Calculated properties

When an O atom (bonded to 2 In and 1 Ga; 3.76 Å from the defect) at interstitial H (charge -1; as H on metal; nearest metals Ga at 1.8 Å, In at 1.9 Å, In at 3.0 Å, In at 3.6 Å and In at 3.7 Å) in amorphous In-Ga-O with In:Ga = 1:1 is calculated with r²SCAN (remark: such values missed their lab check; a learned potential made the glass; usually not the lowest form at this charge; includes a lasting rearrangement of the glass), the quadrupole coupling C_Q of ¹⁷O is -3.54 MHz and the field-gradient asymmetry η is 0.83. When an O atom (bonded to 1 Ga and 3 Zn at 1.85 to 2.13 Å) in amorphous Ga-Zn-O with Ga:Zn = 2:1 (defect-free, quenched sample 6) is calculated with r2SCAN with semicore states (remark: such values missed their lab check; a learned potential made the glass), the quadrupole coupling C_Q of ¹⁷O is 2.86 MHz.